Calculated properties

[r2SCAN-D4//ωB97X-D3(BJ)] the gas-phase dissociative electron attachment e⁻ + Si3Cl8 → Si(SiCl3)Cl2⁻ + SiCl3, parent molecule: octachlorotrisilane (remark: not checked against measurements): 0 K thermochemical limit for the reaction = 0.01 eV
[ωB97M-V//ωB97X-D3(BJ)] gas-phase dissociative electron attachment e⁻ + MeCH=NH → CH2CHNH + H⁻, parent molecule: ethanimine (remark: not checked against measurements): 0 K thermochemical limit for the reaction = 3.13 eV
[ωB97M-V//ωB97X-D3(BJ)] free-electron attachment to gas-phase Rh(CO) producing the atomic rhodium anion and neutral CO (remark: not checked against measurements; an atom's spin-orbit lowering may be too small): 0 K thermochemical limit for the reaction = 1.15 eV
[PBE0-D3(BJ)//ωB97X-D3(BJ)] gas-phase ion-pair formation e⁻ + SiEtF → SiF⁻ + C2H5⁺ + e⁻ (remark: not checked against measurements): 0 K thermochemical limit for the reaction = 10.13 eV
[r2SCAN-D4//ωB97X-D3(BJ)] gas-phase dissociative ionization e⁻ + SiH2(NHtBu)2 → SiH(NHtBu)2⁺ + H + 2 e⁻ (remark: not checked against measurements): 0 K thermochemical limit for the reaction = 9.04 eV
[ωB97M-V//ωB97X-D3(BJ)] the gas-phase dissociative electron attachment e⁻ + MgI(OH) → MgI + OH⁻ (remark: not checked against measurements): 0 K thermochemical limit for the reaction = 2.92 eV
[ωB97M-V//ωB97X-D3(BJ)] electron-impact dissociative attachment of TeF₄ gas forming TeF₃ and F⁻ (remark: not checked against measurements): 0 K thermochemical limit for the reaction = 0.99 eV
[B2GP-PLYP-D3(BJ)//ωB97X-D3(BJ)] gas-phase dissociative electron attachment e⁻ + GeF4(OMe2) → GeF4⁻ + Me2O (remark: not checked against measurements): 0 K thermochemical limit for the reaction = -0.91 eV